DFT results

[r2SCAN meta-GGA] Al7GeC4O4 (C2/m), distant pair: shortest distance between the two Ge atoms = 5.213 Å
[DFT (PBEsol)] (11-20) Ni2PdPt surface (R-3m), 4.0-Å-thick slab: net moment = 0.6 μB per atom
[r²SCAN+D4] In2PAs (Pmm2), neutral indium vacancy (site 2 of 5), 32-atom supercell (remark: doubtful: the moment doesn't fit the electron count, so bands are partly filled on this k-mesh): net spin moment of the cell = 1.902 μB, largest spin moment on one atom = 0.244 μB
[HSE06 hybrid DFT] Na3AsS4 (sodium thioarsenate) (Pmn21): median energy of the optical transitions = 7.915 eV